DFT results

Calculations on polar orthorhombic HfO₂ (space group 29) with a cation-site Sn fraction of 18.8% (stress-free, one Hf₂₆Sn₆O₆₄ SQS, monodomain, 1 = long axis, 3 = polarization direction with fluorite as the nonpolar reference) with LDA (remark: not checked against measurements) yield an effective d33,f of a film clamped by its substrate, along c of -5.28 pm/V.
Calculations on polar orthorhombic HfO₂ (space group Pca2₁) ((011)-oriented film, ε = +3% (biaxial), monodomain, x1 along the long cell axis, x3 along P referenced to fluorite) with GGA-PBEsol (remark: not checked against measurements) yield an effective thin-film piezoelectric coefficient d33,f (substrate-clamped, along the surface normal) of -3.24 pm/V.